Computed values

At the Meep, on r²SCAN+U with the gap of HSE06 level, NiPd3O6 in Pbam, orthorhombic (gap: HSE06, wavelength: 337, period: 93, width: 28, height: 138) shows a WGP extinction ratio at 337 nm of 33.0 dB and a WGP transmittance at 337 nm of 63 %.